Calculated properties

Within scalar-relativistic MP2, an isolated neutral Zr–Sb atom pair (lowest electronic state obtained, classical binary collision, repulsive part of the potential only, energy in the centre-of-mass frame) (remark: not checked against measurements; less sure, as one determinant describes the pair poorly) is found to have a diffusion cross section at 100 eV of 5.48 Å², a diffusion cross section at 300 eV of 3.41 Å², a diffusion cross section at 1000 eV of 1.88 Å² and a diffusion cross section at 3000 eV of 1.01 Å².
Within B2GP-PLYP-D3(BJ)//ωB97X-D3(BJ), gaseous PbOCl (name: chlorooxolead) (remark: not checked against measurements) is found to have a vertical ionization potential of 10.36 eV, an AIE (cation rearranges) of 8.34 eV, a vertical EA of 2.89 eV, an adiabatic electron affinity of 3.28 eV and a vertical detachment energy (VDE) of the anion of 3.75 eV.
Within transition-state theory on r²SCAN+rVV10, the reaction [C4H4N]* + Hf(NMe2)4 → NMe2* + [C4H4N]Hf(NMe2)3 (Hf(NMe2)4 = tetrakis(dimethylamido)hafnium) at a full inhibitor layer of pyrrole (bound by pyrrole + OH* → C4H4N* + H2O; 3.3 per nm²), less one molecule per cell, on amorphous HfO2 with 6.7×10¹⁴ OH/cm² (lateral cell area 1.19 nm², under 10 Pa of gas) (remark: not checked against measurements; from a constrained structure, not a true saddle; one patch of a glass that a learned potential made; the products lie above the transition state; with estimated vibrations) is found to have a log10 of the net rate per site in s⁻¹ at 150 °C, ignoring competing reactions of -4.0, a log10 of the net rate per site in s⁻¹ at 250 °C, ignoring competing reactions of -4.7 and a log10 of the net rate per site in s⁻¹ at 350 °C, ignoring competing reactions of -5.2.
One H2O molecule in amorphous SiBCN network in which 8% of the atoms are hydrogen (simulation cell Si28B24N54C8H10) was studied in transition-state theory on rev-vdW-DF2 on r²SCAN+rVV10 geometries (remark: not checked against measurements; the glass is a bond-switching model; may hold only below about 10^-3 Pa; for the intact gas, which may also react with the glass; may be too low, as a cell with no path isn't counted; uncertain by an order of magnitude or more; a real film may be far more permeable; in some cells what the saddle joins is unconfirmed, or the barrier is only a lower bound for its path, or a lower path may be missing, or the gas only turns or shifts at the saddle), where its base-10 logarithm of the dilute-gas permeability P in mol/(m s Pa) at 25 °C, median across 4 cells equals -23.7.
Within r²SCAN + SOC, HgTl (No. 221) (r²SCAN geometry) is found to have an areal ballistic conductance for transport normal to the (001) plane of 0.804 ×10¹⁵ S/m², an areal ballistic conductance for transport normal to the (110) plane of 0.844 ×10¹⁵ S/m² and an areal ballistic conductance for transport normal to the (111) plane of 0.846 ×10¹⁵ S/m².
Within DD-PBE0 on HSE06 geometries, H at an interstitial site adjacent to N incorporated on the O sublattice (H_i–N_O) in monoclinic ZrO2 (charge -1, spin 1/2, on the O site with 3 Zr at a mean 2.09 Å, about C1 symmetry, nucleus: Zr with 7 O at 2.09 to 2.27 Å, 3.3 Å from the atom with the most spin) (remark: hardly checked against measurements for such a metal; this charge is never the stable one; much of the isotropic part may be the PAW potential's error; the isotropic part is numerically unsure by about 3 MHz; the orbital term is left out, and may be large; the isotropic part lacks core polarization) is found to have a ⁹¹Zr isotropic hyperfine coupling constant of 34.0 MHz.
Within LAK on r²SCAN geometries, a Ga atom (bonded to 4 O; 2.69 Å from the defect) at interstitial H (charge +1; as a hydroxyl; nearest metals Zn at 2.3 Å, Zn at 2.4 Å, Zn at 2.5 Å, In at 2.5 Å and In at 2.7 Å) in InGaZnO4 (amorphous) (remark: such values missed their lab check; a learned potential made the glass) is found to have a nuclear quadrupole coupling constant C_Q of ⁷¹Ga of 16.6 MHz.
Al on N's site in a stack of amorphous HfO2 between TiN(111) electrodes with 5.2 more O per nm² (in the electrode's outer plane at interface 1, at a site bonded to 6 Ti, 8.6×10¹³ per cm²) was studied in LAK (remark: one site in one model; the defect moves or rebonds away from this site), where its Bader charge of the Al atom equals 0.74 e.